Calculated properties

compound & space group & system & method & remark & result \\
\hline
Cr3Si-type Ti$_{3}$Pt & - & Lu dopant on a Pt site, 1/8 substitution & rev-vdW-DF2 & - & DOS within ~0.4 eV of E$_{F}$ 1.251 states/eV per atom \\
L12 PdCu3 & Pm-3m & Lu substituting for Pd, 1 in 8 & TM & - & DOS within ~0.4 eV of E$_{F}$ 0.359 states/eV per atom \\
intermetallic Ni$_{2}$Cu$_{7}$ & P$\bar{6}$2m & Pd dopant on a Cu site (13-fold site), 4.76% Pd doping & r²SCAN & - & DOS within ~0.4 eV of E$_{F}$ 0.643 states/eV per atom \\
Cu$_{3}$SbSe$_{4}$ & P$\bar{4}$3m & - & HSE & - & DOS within ~0.4 eV of E$_{F}$ 0.144 states/eV per atom \\
intermetallic Ni$_{2}$AgCuAl$_{6}$ & P3m1 & neutral Ni vacancy (site 1 of 2), 40-site supercell & SOGGA & - & DOS within ~0.4 eV of E$_{F}$ 0.221 states/eV per atom \\
thallium palladium fluoride (TlPdF$_{3}$) & Pm$\bar{3}$m & - & optB88-vdW & - & DOS within ~0.4 eV of E$_{F}$ 0.277 states/eV per atom \\
intermetallic WMnPd$_{14}$ & P4/mmm & neutral antisite Mn on the Pd sublattice (site 1 of 5), 32-site supercell & r2SCAN+rVV10 & - & DOS within ~0.4 eV of E$_{F}$ 0.890 states/eV per atom; spin polarisation near the Fermi level -2.40 %; total spin moment per cell 13.68 Bohr magnetons; maximum local spin moment 4.306 Bohr magnetons \\
V$_{2}$CS$_{2}$ & P$\bar{3}$m1 & neutral C vacancy, 35-site supercell & rVV10 & - & DOS within ~0.4 eV of E$_{F}$ 0.518 states/eV per atom \\
Cu2HfAs2 & P-3m1 & neutral Cu-on-Hf antisite, 30-atom cell & r²SCAN & - & DOS within ~0.4 eV of E$_{F}$ 0.272 states/eV per atom \\
intermetallic CoAuIn$_{3}$ & P3m1 & neutral antisite Co on the In sublattice (8-fold site), 30-site supercell & r²SCAN & doubtful: the average over energy may be far from the value at the Fermi level itself, and can even change the other way & DOS within ~0.4 eV of E$_{F}$ 0.465 states/eV per atom \\
intermetallic TiNi$_{4}$Cu & F$\bar{4}$3m & - & TM & - & DOS within ~0.4 eV of E$_{F}$ 0.732 states/eV per atom \\
intermetallic Mo$_{4}$MgAl$_{19}$ & P1 & mid pair & HSE03 & - & DOS within ~0.4 eV of E$_{F}$ 0.164 states/eV per atom \\
Pt2NiCu5 & Pmmm & neutral Cu-on-Pt antisite, 32-atom cell & HSE & - & DOS within ~0.4 eV of E$_{F}$ 0.377 states/eV per atom \\
intermetallic Li$_{4}$Ba$_{3}$Bi$_{4}$ & C2/m & neutral Ba interstitial, 33-site supercell & HISS & - & DOS within ~0.4 eV of E$_{F}$ 0.069 states/eV per atom \\
Ti$_{8}$C$_{3}$P$_{2}$N$_{3}$ & P$\bar{3}$m1 & S dopant on a P site, 16.7% S doping & r²SCAN & - & DOS within ~0.4 eV of E$_{F}$ 0.301 states/eV per atom \\
hafnium zirconium vanadium nitride (HfZr$_{3}$V$_{2}$N$_{6}$) & P$\bar{1}$ & neutral Zr vacancy (site 2 of 2), 24-site supercell & HSE & - & DOS within ~0.4 eV of E$_{F}$ 0.089 states/eV per atom; spin polarisation near the Fermi level -75.35 %; total spin moment per cell 8 Bohr magnetons; maximum local spin moment 1.951 Bohr magnetons \\